formula & symmetry & system & method & DOS near E$_F$ (about ±0.2 eV) [states/eV per atom] \\
\hline
Al2SbI & P-6m2 & on the lattice of Ga2SbI & r2SCAN+rVV10 & 0.472 \\